{"compound": "silicon-I", "system": "substitutional gold impurity next to a substitutional boron impurity, charge 0, Cs but nearly C3v symmetry, local vibrational mode: the highest of 2", "method": "HSE06 at r2SCAN's lattice", "remark": "the ground state's spin is unsure; another spin is lower in r2SCAN", "harmonic wavenumber (64-site cell, one k-point) [cm-1]": 672}
{"compound": "gaseous SiClBr2", "system": "name: dibromochlorosilyl radical", "method": "ωB97X-D3(BJ)", "harmonic wavenumber (mode 1 of 6 in ascending order) [cm-1]": 110, "harmonic wavenumber (mode 2 of 6 in ascending order) [cm-1]": 133, "harmonic wavenumber (mode 3 of 6 in ascending order) [cm-1]": 192, "harmonic wavenumber (mode 4 of 6 in ascending order) [cm-1]": 387, "harmonic wavenumber (mode 5 of 6 in ascending order) [cm-1]": 493, "harmonic wavenumber (mode 6 of 6 in ascending order) [cm-1]": 578}